| compound | space group | functional | E_form [eV atom⁻¹] |
|---|---|---|---|
| LiMgRhH₆ (lithium magnesium rhodium hydride) | F-43m, #216 | RPA@r²SCAN | -0.34 |
| Ga2B2AsSb3 | R3m | MACE-MPA-0 (machine-learned potential) | 0.18 |